Formula, Space group, Functional, Remark, E − E(Cmmm) [meV atom⁻¹]
Zr5Tl, Amm2, r2SCAN-L, doubtful: it includes the strain energy of another functional's geometry, 51.13
Pt5Cu, P4/mmm, LDA, doubtful: it includes the strain energy of another functional's geometry, 34.08
rhombohedral VW, R-3m, RPA@r2SCAN, -, 398.1
tetragonal CrCo5, P4/mmm, GGA-PBEsol, doubtful, 14.16
hexagonal UGa, P-6m2, MACE-MPA-0 (machine-learned potential), -, -142.9